Calculated properties

crystal  symmetry  theory  result
CuCoF$_{6}$  P-1  r2SCAN+U  Pugh's ductility index (B/G) 0.96; longitudinal sound velocity 4.76 km s⁻¹; transverse speed of sound 3.15 km s⁻¹; average sound velocity 3.44 km s⁻¹; θ$_{D}$ 454 K; minimum lattice thermal conductivity 1.2 W/mK
Ni$_{2}$PtTe$_{6}$  C2/m  DFT-HSE06  computed energy gap 0.0 eV
MgRuF6  P-31c  DFT-r2SCAN  net magnetic moment μ 0.0 μ_B/atom
CaNiGa  Pnma  DFT-r2SCAN  imaginary part of the dielectric constant due to interband transitions at 3 eV 9.2; imaginary part of the dielectric constant due to interband transitions at 5 eV 4.4
La$_{2}$RuZn$_{2}$  C2/m  DFT-r2SCAN  mean atoms-in-molecules (AIM) charge on La 1.19 e; mean atoms-in-molecules (AIM) charge on Ru -1.24 e; mean atoms-in-molecules (AIM) charge on Zn -0.57 e
NiSn3F9  Cc  r2SCAN+U  electron effective mass m$_{n}$* (density of states) 3.2 m0; effective density of states at the conduction band edge at room temperature 1.4e+20 cm^-3; gap to the next-higher conduction band in the same spin channel 2.59 eV; valence-band hole effective mass 3.3 m0; hole DOS mass m$_{dh}$ 4.6 m0; effective valence band density of states (300 K) 2.5e+20 cm^-3
CoNi$_{3}$Ir$_{2}$  Fddd  DFT-r2SCAN  computed energy gap 0.0 eV
SrPdGa  P6$_{3}$/mmc  DFT-r2SCAN  spectral extent of optical hyperbolicity 0.29 eV; average interband ε₂ between 800 and 2500 nm 21
TlMoO$_{2}$(PO$_{4}$)  Fddd  DFT-r2SCAN  computed smallest direct band-gap energy E$_{g}$,dir 3.00 eV; computed E$_{g}$ (with SOC) 2.95 eV
La2Pd2Al  Immm  DFT-r2SCAN  mean atoms-in-molecules (AIM) charge on La 1.32 e; mean atoms-in-molecules (AIM) charge on Pd -1.43 e; mean atoms-in-molecules (AIM) charge on Al 0.22 e
MnAg$_{4}$Au$_{3}$  C2/m  DFT-r2SCAN  total DOS at the Fermi energy calculated with SOC 0.35 per eV per atom
RbHgRhF$_{6}$  P312  DFT-r2SCAN  formation energy -2.0 eV atom⁻¹
La2NpO6  C2/m  r2SCAN+U  formation energy -3.5 eV atom⁻¹
ScCuAl  P-62m  DFT-r2SCAN  mean Bader atomic volume of scandium 11.4 Å³; mean Bader atomic volume of copper 23.9 Å³; mean Bader atomic volume of aluminum 14.2 Å³
Sr$_{3}$Rh$_{6}$Bi$_{5}$  Pmmn  DFT-r2SCAN  4d orbital population per Rh atom (occupied states) 8.6; occupied Rh 4d band center relative to the Fermi level -2.22 eV; 6s orbital population per Bi atom (occupied states) 1.7; occupied Bi 6s band center relative to the Fermi level -11.48 eV; 6p orbital population per Bi atom (occupied states) 3.5; occupied Bi 6p band center relative to the Fermi level -3.34 eV
Na4MoO2N2  P-1  DFT-r2SCAN  elastic modulus c$_{45}$ 1.8 GPa; elastic modulus c$_{46}$ -1.1 GPa; elastic modulus c$_{56}$ -1.0 GPa
RaZr(AsO4)2  C2/m  DFT-r2SCAN  4d orbital population per Zr atom (occupied states) 1.7; Zr 4d-band center vs. VBM (occupied states) -3.25 eV; 4s orbital population per As atom (occupied states) 0.5; As 4s-band center vs. VBM (occupied states) -7.89 eV; 4p orbital population per As atom (occupied states) 1.2; As 4p-band center vs. VBM (occupied states) -4.27 eV
BaLaI$_{4}$  C2/c  r2SCAN+rVV10  La NQCC (absolute value) 42.0 MHz; highest nuclear quadrupole resonance frequency of lanthanum 8.93 MHz
BaSr4Al5Sn  P-6m2  DFT-r2SCAN  spectral position of the reflectivity minimum 440 nm; reflectivity at the dip wavelength 48 %
TiPdZn  P-3m1  DFT-r2SCAN  ħω_p (intraband, unscreened) 2.78 eV; lowest principal unscreened plasma frequency 2.70 eV; lowest volume plasmon energy E$_{p}$ 13.51 eV; plasmonic quality factor −ε$_{1}$/ε$_{2}$ at 633 nm 0.16; solar-weighted absorptance of an optically thick sample 41 %; visible light transmittance of a 10 nm film 26 %
EuVSiO$_{5}$  P-1  DFT-HSE06  computed smallest direct band-gap energy E$_{g}$,dir 0.19 eV
SbOF$_{3}$  P2$_{1}$/c  r2SCAN+rVV10  m$_{e}$* 0.64 m0
ZnGeF$_{4}$  C2/c  r2SCAN+rVV10  ΔE$_{hull}$ 136 meV per atom; cohesive energy 3.86 eV atom⁻¹; crystallographic density D$_{x}$ 4.35 g/cm³
LaRhAsF  P4/nmm  DFT-r2SCAN  CIE L* 72; CIELAB a* (+ red, − green) 3; color parameter b* -6; chroma in the CIE L*a*b* colour space 7